First-principles data

We ran RPBE ΔSCF on r2SCAN+rVV10 geometries on a surface Cu atom (bonded to 8 Cu, and to Mo of the adsorbate; level with the adsorbate-free surface's top heavy atom) beside reacted MoO2Cl2 (split into ClMoO2 (on Cu) and Cl (on Cu)) on bare Cu(100) (coverage 0.99 per nm²) (remark: its lab check passed, but had no case like this; other products may be lower) and found that its binding energy Eb of the copper 2p3/2 level with respect to the Fermi energy after calibration to one experimental line is 932.89 eV and its Cu 2p3/2 BE shift from the substrate signal is 0.08 eV.